Calculated properties

Q: What does DFT (r2SCAN) give for Pd1 Pt1 Rh6 [Cmmm]?
A: The calculated electronic band gap is 0.00 eV.

Q: What does rigid-ion Morse (force field) give for Ruddlesden-Popper Sr2SnO4 [I4/mmm] (at 1.5 GPa)?
A: The mean atomic volume is 14.8 Å³ per atom.